B-Ta2O5 [C2/c], Co on Ta's site | HSE06 (remark: less sure for a partly filled d or f shell; the host's gap is unsure; this method missed its lab check) | transition level above valence band (+4/-1): 1.24 eV | transition level below conduction band (+4/-1): 3.51 eV | transition level above valence band (-1/-2): 1.27 eV | transition level below conduction band (-1/-2): 3.48 eV | transition level above valence band (-2/-3): 2.46 eV | transition level below conduction band (-2/-3): 2.29 eV
luzonite Ga3AlAs4 [P-43m], interstitial Cu, an ordered alloy | r2SCAN with HSE06 band edges (remark: a lower state may be missing; the guest may have taken a host atom's site; less sure for a partly filled d or f shell) | transition level above valence band (+1/-1): 1.48 eV | transition level below conduction band (+1/-1): 0.19 eV
isolated Sr atom dissolved in sp²-bonded a-BN, mean over the most stable site of each cell | r2SCAN (remark: not checked against measurements; the glass is a bond-switching model; charge or spin leaves the guest in some cells; a charge between them is left out, as it didn't stay on the guest) | transition level above valence band (+2/0): 1.36 eV
theta-aluminum(III) oxide, Al vacancy, 4-fold O-coordinated Al site, mean distance 1.77 Å, total magnetic moment 3 μB for q = 0 and 2 μB for q = -1 | r2SCAN (remark: the spin is unsure; this method missed its lab check) | transition level above valence band (0/-1): 0.46 eV | transition level below conduction band (0/-1): 5.11 eV